First-principles data

scalar-relativistic r2SCAN predicts that an isolated pair of neutral Ti and La atoms (lowest electronic state found) has a HOMO energy at 2.2 Å of -3.17 eV.